Calculated properties

Within HSE06+D3, Sb$_{4}$Se$_{7}$Sn [P-3m1, trigonal] is found to have a theoretical energy band gap of 0.1 eV.